Simulation summary

Measurements on unstrained TaGeSi (P6222) find a resistivity of 60 μΩ cm (298 K). Calculations on TaGeSi (P4/nmm) (on the lattice of WGeSi) with DFT (PBEsol) yield a resistivity ρ at 300 K of 8.4 uOhm cm.
Calculations on TiCuAl2 (P4/mmm) with DFT (PBEsol) yield a resistivity ρ at 300 K of 11.3 uOhm cm.
In the lab, VB2 (P6/mmm) shows a resistivity of 16 μΩ cm (AlB2 type, 293 K). With DFT (PBEsol), we obtain for AlB2-type VB2 (P6/mmm, #191) a resistivity ρ at 300 K of 7.6 uOhm cm.
Calculations on VZrC2 (R-3m, #166) with DFT (PBEsol) yield a resistivity ρ at 300 K of 36.4 uOhm cm.
With DFT (r2SCAN), we obtain for TaMo (Pm-3m) a resistivity ρ at 300 K of 4.8 uOhm cm.
As measured, MgAg (Pm-3m) has a resistivity of 4.873 μΩ cm. With DFT (PBEsol), we obtain for B2 MgAg (Pm-3m) a resistivity ρ at 300 K of 3.8 uOhm cm.
In the lab, Zr2Si (I4/mcm) shows a resistivity of 49.4 μΩ cm (tetragonal). With DFT (PBEsol), we obtain for Zr2Si (I4/mcm, #140) a resistivity ρ at 300 K of 19.6 uOhm cm.
Experiment gives Sc (P63/mmc) a resistivity of 61 μΩ cm (hexagonal close packed, 293 K). With DFT (PBEsol), we obtain for hcp Sc a resistivity ρ at 300 K of 41.3 uOhm cm.